Ti4TaRu in C2/m, (010) surface plane, 4.5 Å thick film
functional: PBEsol
surface energy: 2.2 J/m2